DFT results

Task: estimate the the study of a molecule's splitting in DFT (r2SCAN, on a path from the gas that only a learned potential relaxed) result for the (2 1 1) surface plane of antiperovskite PbSr3O (Pm-3m, #221) (remark: on (211)).
Answer: NH3 dissociation barrier starting from the gas-phase molecule at the r2SCAN level 0.00 eV

Task: estimate the r2SCAN+U, at the ground state's structure result for Ba4NaB10O18ClF2 (P21/c, #14).
Answer: estimated depth of the Ce³⁺ 5d level below the conduction band edge 1.71 eV

Q: What does r2SCAN give for NiVB (Pnma, #62)?
A: The magnetization M is 0.00 μ_B/atom.

Q: What does r2SCANh give for Zn4Mg7PbO12 (P3m1, #156)?
A: The mean atomic volume is 10.2 Å3/atom.

Task: estimate the r2SCAN+rVV10 result for Hg4Te3S (P-4m2, #115).
Answer: crystallographic density D_x 7.82 g cm⁻³, formation energy ΔE_cp relative to the most competing phases 30 meV atom⁻¹, cohesive energy 1.82 eV atom⁻¹ and density of states at the Fermi energy 0.01 per eV per atom

Q: What does r2SCAN+rVV10 give for CoMn2B2 (Cmmm, #65)?
A: The maximum local moment m_max is 2.69 Bohr magnetons, the saturation magnetic polarisation J_s is 1.77 T, the absolute spin polarisation at the Fermi level is 52 % and the min(E_non-FM) − E_FM is 52 meV per magnetic atom.

Q: What does HSE06 give for Ir2Sr3O9 (R-3c, #167)?
A: The heat of formation is -1.62 eV atom⁻¹.

Task: estimate the r2SCAN result for the (0 1 1) surface plane of Cr4Al3InMg4S16 (P2/m, #10).
Answer: surface energy 1.12 J/m2

Task: estimate the r2SCAN result for the (113) surface of MoNiB2 (Pnma) (no spin).
Answer: surface energy 2.70 J/m2

Task: estimate the r2SCAN result for Y5Si4 (P21/c).
Answer: maximum local moment m_max 0.08 Bohr magnetons, saturation magnetic polarisation J_s 0.02 T and absolute spin polarisation at the Fermi level 23 %

Q: What does r2SCAN give for the (1 1 1) surface plane of CuNd2Ge3 (Fmmm, #69)?
A: The WF is 3.87 eV.

Q: What does the study of a defect (r2SCAN+rVV10, against HSE06's band edges) give for interstitial C in hexagonal GeSb4Te7 (P-3m1)?
A: The defect formation energy at mid-gap under the most favorable growth conditions is 4.34 eV and the interstitial formation energy at mid-gap (elemental reference) is 4.34 eV.

Task: estimate the r2SCAN result for AuLaCaSi3 (P6/mmm, #191).
Answer: heat of formation -0.78 eV atom⁻¹

Q: What does HSE06+MBD-FI (on r2SCAN+rVV10's structures) give for Na2Mg(SO3)2·2H2O (P-1) (scheme: MBD-FI, parts: layers) (remark: unreliable with an alkali metal)?
A: The exfoliation energy at the HSE06+MBD-FI level is 35.2 meV/Å^2.

Task: estimate the r2SCAN result for Sr2InOsO6 (P21/c).
Answer: mean atomic volume 13.1 Å3/atom

Q: What does r2SCAN+U give for the (3 1 0) surface plane of spinel Ga2ZnO4 (Fd-3m, #227) (remark: may be polar)?
A: The surface energy is 1.60 J/m2.